When trigonal FrKNaAs in P-3m1, no. 164 is calculated with HSE, the bulk modulus is 6 GPa.
We ran GGA-PBEsol on tetragonal Co8Ru in I4/mmm, no. 139 and found that its bulk modulus is 220 GPa.
We ran MACE-MPA-0 (machine-learned potential) on Ir8Si in I4/mmm (on the lattice of Ni8Si) and found that its bulk modulus is 1276 GPa.
When trigonal TaAlSi in P3_112, no. 151 is calculated with HSE, the bulk modulus is 169 GPa.
We ran SevenNet-l3i5 (machine-learned potential) on Ni2Al in I4/mmm and found that its bulk modulus is 200 GPa.
We ran r²SCAN on orthorhombic calcium metaborate in Cccm, no. 66 and found that its bulk modulus is 118 GPa.
We ran PET-OMat-S (machine-learned potential) on MgFeIr2 in Fm-3m and found that its bulk modulus is 204 GPa.
We ran GGA-PBEsol on hexagonal Sr2NiPd in P6_3/mmc, no. 194 and found that its bulk modulus is 27 GPa.
When orthorhombic carbon diselenide in Cmce, no. 64 (at 4 GPa) is calculated with DFT-LDA, the bulk modulus is 31 GPa.
When hexagonal Ba4Au4AsPBi2 in P-6m2, no. 187 is calculated with SevenNet-0 (machine-learned potential), the bulk modulus is 40 GPa.
We ran HSE on NbAgCu4 in F-43m and found that its bulk modulus is 149 GPa.
When triclinic CdGa2S2Se2 in P1, no. 1 is calculated with PET-OMat-S (machine-learned potential), the bulk modulus is 34 GPa.
We ran r²SCAN on trigonal thallium(I) selenide in P-3m1, no. 164 (on the lattice of In2Se) and found that its bulk modulus is 46 GPa.
When rhombohedral BaSrCd2 in R3m, no. 160 (on the lattice of BaSrZn2) is calculated with MACE-MPA-0 (machine-learned potential), the bulk modulus is 26 GPa.
We ran PET-OMat-S (machine-learned potential) on tetragonal Ta2Mo2AgCu3 in P4mm, no. 99 and found that its bulk modulus is 160 GPa.
When tetragonal Ba2Au3Pb4As in P-4m2, no. 115 is calculated with HSE, the bulk modulus is 48 GPa.